Compound & Symmetry & Theory & Remark & Result \\
\hline
Y$_3$Sb$_2$Se & C2/m, monoclinic & LDA & - & volume 26.2 Å³ per atom \\
VRu$_5$ & Cmmm, orthorhombic & HSE06 & - & volume 13.3 Å³ per atom \\
PtCd2 & Fm-3m & LDA+SOC & - & volume 20.4 Å³ per atom \\
TiReS$_2$Te$_2$ & P3m1, trigonal & rVV10 & without LO-TO splitting & highest zone-center phonon frequency 349 cm⁻¹ \\
GeCd$_2$Zn$_3$O$_6$ & R3, rhombohedral & PET-OMat-S (machine-learned potential) & - & elastic constant C44 10.84 GPa; Poisson's ratio (Hill average) 0.395; longitudinal speed of sound in a polycrystal 4.601 km/s; transverse speed of sound in a polycrystal 1.916 km/s; elastic Debye temperature 266.4 K \\
Zr3FeO & Pm-3m & PBEsol & not the ground state & volume 16.5 Å³ per atom \\
MgInP & P3m1, trigonal & PBEsol & - & lowest optical phonon at the zone centre (negative if imaginary) 146.8 cm⁻¹ \\
RbBaSb & P6$_3$/mmc, hexagonal & HSE06 & - & formation energy -0.69 eV per atom \\